{"compound": "beta-CoSO4", "system": "substitutional F on the O site (F_O) (3-fold site), 1-in-32 replacement", "method": "HSE06", "remark": "not the ground state; doubtful: it includes the strain energy of another functional's geometry", "substitution energy [eV]": 2.68}